Computed values

Crystal; Space group; Functional; Calculated minimum direct band gap [eV]
orthorhombic Al₃AsS₃; C222₁; HSE; 3.02